Simulation summary

## AgAuF₄ (silver gold fluoride) (C2/m)
DD-r2SCANH with spin-orbit coupling results
smallest vertical gap relative to the band gap E_g, both from DD-r2SCANH: 0.12 eV